Computed values

When Cs₂KYH₆ (P2₁) is calculated with HSE06 hybrid DFT, the theoretical bandgap is 3.5 eV.

When Co₂SiB₂ (Cmmm) is calculated with r2SCAN meta-GGA, the theoretical bandgap is 0.0 eV.